Calculated properties

formula; symmetry; functional; bulk modulus [GPa]
Cs2Cu2TiSe4; P42/mcm; r2SCAN+rVV10; 35
CoCuAl6; Pmc21; DFT (r2SCAN); 117
Mn6RhAl3; R-3m; DFT (r2SCAN); 105
Sc2MgGaSi; Pmc21; DFT (r2SCAN); 83
sodium peroxide (Na2O2); Immm; DFT (PBE); 45
CoFeO2(OH)2; P21/c; r2SCAN+rVV10; 198
Li3Tl; Pm-3m; DFT (r2SCAN); 23
Li3Ca3SbAs2; P-62m; DFT (r2SCAN); 45
CsAuBr3; Pm-3m; DFT (r2SCAN); 36
GdPaIr4; F-43m; DFT (r2SCAN); 231
Lu2Pt3Au3; R-3m; DFT (r2SCAN); 165
K9Mg8Sb7O30; Cm; r2SCAN+rVV10; 77